{"compound": "diamond cubic Si", "space_group": "Fd-3m", "system": "Zn on Si's site next to interstitial Ni, charge 0, spin 1, about C3v symmetry, nucleus: Si with 4 Si at 2.36 to 2.37 Å, 2.97 Å from the atom with the most spin, mean of 3 alike", "method": "DD-PBE0 on HSE06 geometries", "remark": "the ground state is unsure", "Voronoi spin population of the atom [electrons]": 0.013}
{"compound": "Pca2₁ HfO2 with 6.25% Gd on cation sites, compensated by vacancies on 1.56% of O sites", "system": "(111) film, equibiaxial strain +3%, one SQS realization (Hf30Gd2O63), lowest unconstrained path found for polarization switching in 32 f.u.", "method": "r2SCAN+rVV10", "remark": "4f levels left out", "volume per cation at the transition state [Å^3]": 34.48, "calculated bandgap (at the transition state) [eV]": 4.04}
{"compound": "quartz (silicon(IV) oxide)", "space_group": "No. 154", "system": "Zr-Zr pair (ZrSi–ZrSi), charge-state-specific ground-state geometry", "method": "r2SCAN", "remark": "the supercell may bias an open shell's anisotropy; depends on the cell's size; not checked against measurements", "algebraically smallest eigenvalue of Pij, the elastic dipole tensor, in the +1 charge state with EF at the valence-band edge (positive if the crystal expands) [eV]": -3.7, "intermediate principal component of the defect elastic dipole in charge state +1, Fermi energy at the valence-band maximum, positive for a defect that expands the host [eV]": 2.9, "largest principal value of the elastic dipole tensor in charge state +1 with the Fermi level at the VBM (positive for lattice expansion) [eV]": 14.0}
{"compound": "CHF3 adsorbed on bare monoclinic HfO2(001)", "system": "coverage 0.95 per nm², intact", "method": "r2SCAN+rVV10", "remark": "the surface is metastable, as it has a lower form; a bond of the surface opens", "deformation energy of the surface [eV]": 0.21, "adsorbate deformation energy [eV]": 0.08, "interaction energy between the deformed adsorbate and the deformed surface [eV]": -1.03, "nonlocal dispersion contribution to the adsorption energy [eV]": -0.27, "change in vibrational zero-point energy (ZPE) due to adsorption [eV]": 0.03, "highest harmonic vibrational frequency of the adsorbate [cm-1]": 3169}
{"compound": "gaseous AsCl2(NiPr2)", "system": "name: dichloro(diisopropylamino)arsine", "method": "binary-encounter-Bethe (BEB) theory on G0W0 levels//ωB97X-D3(BJ)", "remark": "not checked against measurements", "total EI cross section (10 eV) [Å²]": 0.167, "total EI cross section (12 eV) [Å²]": 1.00, "total EI cross section (15 eV) [Å²]": 4.26, "total EI cross section (20 eV) [Å²]": 11.3, "total EI cross section (30 eV) [Å²]": 21.3, "total EI cross section (50 eV) [Å²]": 29.1}
{"compound": "surface reaction CH3CHCH3_ads → CH3CHCH2_ads + H_ads on TiN(100), N/Ti termination", "method": "rev-vdW-DF2", "C-H separation at the saddle point for the dissociating bond [angstrom]": 1.77, "magnitude of the imaginary frequency at the transition state in the rigid-slab approximation [cm-1]": 618, "Bader charge on the adsorbate in the transition state (net) [e]": -0.51, "ZPE correction to the forward barrier [eV]": -0.15}
{"compound": "magnesium aluminium oxide (MgAl2O4)", "space_group": "No. 227", "system": "spinel structure, sheared along [-1-12] on (111), with the other stress components free to relax", "method": "HSE06 on r2SCAN geometries", "remark": "past the first instability in r2SCAN; on a coarse k-mesh that may miss the band edges", "band gap at the r2SCAN maximum stress [eV]": 6.18}
{"compound": "gaseous TiPh(OMe)3⁻", "system": "doublet, anion of: trimethoxo(phenyl)titanium", "method": "ωB97X-D3(BJ)", "zero-point vibrational energy [eV]": 5.782}
{"compound": "2D NbOBr2 (monolayer, NbOI2 prototype)", "system": "at +2% strain along the metal-oxygen chain axis with the other axis held, uniform polarization reversal at fixed lattice", "method": "PBEsol", "remark": "not checked against measurements", "switching barrier [meV per 8-atom cell]": 63.85}
{"compound": "MoOF4 adsorbed on Mo(110) precovered with 10.7 Si per nm²", "system": "1.12 nm² cell", "method": "optB88-vdW//rev-vdW-DF2", "remark": "the same calculation in rev-vdW-DF2 missed its lab check on clean surfaces", "adsorption energy (negative values indicate binding) [eV]": -0.96}
{"compound": "clean (111) surface of rhodium", "system": "Ni atom (in C3NiO3; bonded to 3 C, and to 3 Rh of the surface) of the adsorbed product of the step Ni(CO)4 → Ni(CO)3* + CO*, coverage 1.01 × 10¹⁴ cm⁻²", "method": "RPBE ΔSCF on r2SCAN+rVV10 geometries", "remark": "its lab check passed, but had no case like this; its calibration, in a metal, may not carry over; the product may have lower forms; less sure for a transition metal in a compound", "Ni 2p3/2 binding energy (referenced to the Fermi level, calibrated to one measured line) [eV]": 853.05}
{"compound": "(111) face of bare iridium", "system": "ordered monolayer of the carboxylic acid C7HF5O2 (R-COOH → RCOO* + ½ H2, R = pentafluorophenyl)", "method": "BEEF-vdW on rev-vdW-DF2 geometries", "remark": "not checked against measurements; a thicker slab probably binds a little more strongly; a small difference, which magnifies errors", "differential reaction energy per molecule from 2.62 to 3.14 molecules/nm² (negative = favorable) [eV]": -0.8, "differential reaction energy per molecule from 3.14 to 3.93 molecules/nm² (negative = favorable) [eV]": -2.2}
{"compound": "monoclinic ZrO2", "space_group": "P21/c", "system": "La on Zr's site next to interstitial H, in its lowest form at each charge", "method": "HSE06", "remark": "not checked against measurements", "defect relaxation volume in charge state -2 at EF = E_VBM [Å^3]": 13.7, "relaxation volume in charge state -2 with the Fermi level at the conduction band minimum [Å^3]": 14.9, "biaxial strain coefficient of the formation energy ((001) plane, tensile strain positive) in charge state -2, Fermi energy at the valence-band maximum [meV/%]": -276, "strain derivative of the defect formation energy under uniaxial tension along [100], charge state -2, Fermi level at the VBM [meV/%]": -111}
{"compound": "hafnium zirconate (HfZrO4)", "space_group": "No. 7", "system": "Ta-La pair (TaHf–LaHf), polar orthorhombic phase, Hf and Zr in alternate (001) planes, charge 0, atom: Ta with 7 O at 1.88 to 2.24 Å, part of the defect", "method": "r2SCAN", "ground-state q_Bader(Ta) [e]": 2.92}
{"compound": "aluminium nitride (AlN)", "system": "Ti-Li pair (TiAl–LiAl), charge +1, spin 1, about C1 symmetry, nucleus: N with 3 Al at 1.89 to 1.90 Å and 1 Li at 2.28 Å, 3.45 Å from the atom with the most spin", "method": "PBEsol on HSE06 geometries", "remark": "the ground state is unsure", "isotropic part of the nitrogen-14 hyperfine tensor [MHz]": 6.46, "nitrogen-14 anisotropic hyperfine parameter (A∥ − a)/2 [MHz]": 12.4, "CQ(¹⁴N) [MHz]": 3.82, "Voronoi spin population of the atom [electrons]": 0.550}
{"compound": "indium zinc oxide (amorphous, 1 In per 2 Zn)", "system": "O atom (bonded to 1 In and 2 Zn; to 2 In and 2 Zn without the defect; 3.38 Å from the defect) at interstitial H (charge -1; as a hydroxyl; nearest metals Zn at 2.3 Å, In at 2.4 Å, Zn at 2.5 Å, Zn at 2.6 Å and In at 3.1 Å)", "method": "r2SCAN", "remark": "not checked against measurements; a learned potential made the glass; it may ionize in a larger cell; metals trap two of the electrons, and in HSE06 such forms are almost never as stable as charge +1; includes a lasting rearrangement of the glass; without the cell's charged background, about 0.2 eV higher per unit of positive charge; with the core hole its sign may differ", "initial-state O 1s core-level binding energy shift relative to the O average in the defect-free film [eV]": -0.07, "defect-induced initial-state shift in the O 1s binding energy of the same atom [eV]": -0.35}
{"compound": "h-boron nitride", "space_group": "No. 194", "system": "O-O pair (ON–ON), at the measured lattice, charge +1, spin 1/2, about Cs symmetry, nucleus: N with 3 B at 1.43 to 1.48 Å, 2.9 Å from the atom with the most spin", "method": "HSE06", "smallest-magnitude principal value of the ¹⁴N hyperfine tensor [MHz]": 0.95, "intermediate-magnitude principal value of the ¹⁴N hyperfine tensor [MHz]": 1.06, "principal ¹⁴N hyperfine coupling constant of largest magnitude [MHz]": 1.68, "core-polarization contribution to the ¹⁴N isotropic hyperfine coupling constant [MHz]": 0.04}
{"compound": "tantalum(III) nitride (TaN)", "space_group": "No. 189", "system": "single additional In atom, having replaced one N by kick-out, that N pushed off its site", "method": "r2SCAN", "net Bader charge of indium [e]": -0.58, "local magnetic moment on In [μ_B]": 0.01, "Ω_rel [Å^3]": 26.2, "shortest In-Ta interatomic distance [angstrom]": 2.41, "shortest In-N interatomic distance [angstrom]": 2.80}
{"compound": "moly disilicide (MoSi2)", "space_group": "No. 139", "system": "Ca diffusing by the vacancy mechanism, replacing silicon, with a silicon-site vacancy as its partner", "method": "optB86b-vdW on r2SCAN geometries", "remark": "not checked against measurements; activation energies built on it missed their lab check", "migration barrier within the (001) plane [eV]": 1.20, "upper bound on the migration barrier for three-dimensional diffusion [eV]": 1.98, "highest saddle-point energy for solute jumps, relative to the most stable solute–vacancy pair [eV]": 0.33}
{"compound": "uncovered GaN(10-10)", "system": "band of the symmetric Ga-N stretch of N bonded to three Ga and Hf (mixed with the skeletal bend at Ga bonded to four N; 2 modes per cell) at the reacting site after the step Hf(NMe2)4 → Hf(NMe2)3* + NMe2*, 1.0 nm² per periodic cell", "method": "PBEsol", "remark": "the product may have lower forms", "intensity-weighted centroid of the harmonic frequencies [cm-1]": 429}
{"compound": "bare ZrN(100)", "system": "ordered monolayer of the carboxylic acid C13H26O2 (R-COOH → RCOO* + ½ H2, R = dodecyl), 4.77 molecules per nm², 1 per cell", "method": "rev-vdW-DF2", "remark": "this kind of calculation missed its lab check; such changes were mostly too negative", "work function change upon coating [eV]": 0.14}
{"compound": "α-AlF3 (01-12) surface with one additional AlF3 unit on it", "system": "ligand transfer F* + Zn(acac)2 → acac* + ZnF(acac), which hands acac to the added Al atom (originally bonded to 5 F), 1.92 nm² slab cell", "method": "r2SCAN+rVV10", "remark": "this method missed its lab check on barriers; a higher saddle may lie on the way; a lower path may exist; the barrier may be largely the molecule's release from another site; the products lie above the transition state; the saddle covers only part of the step", "E(TS) − E(adsorbed state) [eV]": 1.68, "TS energy relative to separated reactants [eV]": -0.56}
{"compound": "the gas-phase dissociative ionization e⁻ + MoOCl(OiPr) → MoO(OiPr) + Cl⁺ + 2 e⁻", "method": "CCSD(T)//ωB97X-D3(BJ)", "remark": "not checked against measurements; some of this molecule's thresholds have a large triples correction", "thermodynamic threshold energy at 0 K [eV]": 17.21}
{"compound": "(10-16)[1-210] STGB in hcp Ti", "method": "r2SCAN", "remark": "r2SCAN puts another bulk phase lower", "r_max of interstitial sites (site centre to nearest nucleus) [angstrom]": 2.06}
{"compound": "iridium monosilicide (IrSi)", "space_group": "No. 62", "system": "neutral Ir vacancy (VIr)", "method": "r2SCAN", "remark": "not checked against measurements", "defect formation energy with the Ir chemical potential set to bulk Ir [eV]": 1.83}
{"compound": "(001)-oriented o-ZrO2 (Pca2_1) between two shorted LaNiO3(001) electrodes terminated by LaO planes", "system": "8 cation layers thick, cubic perovskite LaNiO3 electrodes strained to the film, abrupt single-domain model, P relative to cubic fluorite", "method": "LDA on r2SCAN+rVV10 geometries", "remark": "the same calculation in HSE06 missed its lab check; the electrode is strained by up to 5.7%; an electrode reconstructed", "electron Schottky barrier height with polarization pointing away from the interface [eV]": 2.47, "electron barrier Φe at the interface with positive bound polarization charge [eV]": 2.10, "φBp at the interface where P points from the electrode into the film [eV]": 1.30, "φBp at the interface where P points from the film into the electrode [eV]": 1.66}
{"compound": "rutile TiO2(110) slab chlorinated to 2.6 terminal Cl and 2.6 bridging Cl per square nanometer", "system": "etch step *TiCl2 + HF(g) → *TiCl2-F + H (on 1 O), where F is shared with Ti (HF splitting its H-F bond), 1.15 nm² cell, site where one titanium atom initially has bonds of 1.83, 1.84, 1.96 and 2.01 Å to oxygen and 2.47 and 2.50 Å to chlorine", "method": "RPBE//r2SCAN+rVV10", "remark": "not checked against measurements; includes the strain of a crowded layer; sensitive to the slab's thickness", "adsorption energy E_ads prior to reaction, with negative values for exothermic adsorption [eV]": -0.24}
{"compound": "gaseous MgH(tBu)", "system": "name: (tert-butyl)hydridomagnesium", "method": "binary-encounter-Bethe (BEB) theory on G0W0 levels//ωB97X-D3(BJ)", "remark": "not checked against measurements", "total EI cross section (10 eV) [Å²]": 0.450, "total EI cross section (12 eV) [Å²]": 1.28, "total EI cross section (15 eV) [Å²]": 3.32, "total EI cross section (20 eV) [Å²]": 7.22, "total EI cross section (30 eV) [Å²]": 12.2, "total EI cross section (50 eV) [Å²]": 15.7}
{"compound": "reaction Ru(cymene)(chd)* → Ru(cymene)* + chd* on Ru(10-15)", "system": "chd: 1,3-cyclohexadiene, cymene: p-cymene", "method": "RPBE//rev-vdW-DF2", "remark": "an adsorbate's ring lies on the surface, and has nearly left its metal", "forward activation barrier from the adsorbed reactant [eV]": 0.23}
{"compound": "W", "space_group": "Im-3m", "system": "ordered alloy with V on 1 of 16 W sites, neutral W15V cell of symmetry Pm-3m, in tension along [100], other stresses relaxed", "method": "PBEsol", "true tensile stress at 1% strain [GPa]": 4.15, "true tensile stress at 2.5% strain [GPa]": 9.96, "true tensile stress at 5% strain [GPa]": 18.2, "true tensile stress at 7.5% strain [GPa]": 24.5, "true tensile stress at 10% strain [GPa]": 28.4, "true tensile stress at 12.5% strain [GPa]": 29.9}
{"compound": "low-density a-InGaZnO4 model with ρ = 4.75 g·cm⁻³", "system": "Zn atom (neighbours O at 1.93, 1.96, 2.08 and 2.14 Å; nearest metal In at 3.08 Å; 1.91 Å from the defect) at an O vacancy (charge +2; the missing O was bonded to 1 In, 1 Ga and 2 Zn; nearest metals Zn at 1.9 Å, Ga at 2.2 Å, In at 2.6 Å, Zn at 2.7 Å and Zn at 3.0 Å)", "method": "r2SCAN", "remark": "such values missed their lab check; a learned potential made the glass; includes a lasting rearrangement of the glass", "⁶⁷Zn quadrupolar coupling constant C_Q [MHz]": -25.3, "EFG asymmetry parameter η": 0.41}
{"compound": "isolated slab with 6 metal-atom layers built from bulk P42/nmc Hf0.5Zr0.5O2 in the (101) orientation", "system": "hkl in the 3.6 × 3.6 × 5.2 Å setting, alternating-plane Hf/Zr ordering, unpassivated, 2 In-substituted Hf sites and 1 O vacancy per 45 Å² cell, dopants in the second cation layer", "method": "PBEsol on r2SCAN+rVV10 geometries", "remark": "not checked against measurements; the doped film is only metastable", "E_sol per In (bixbyite In2O3 → monoclinic HfO2) [eV per In]": 0.159, "E_vac offset change vs. undoped film (dopant-side face − far face) [eV]": -0.88}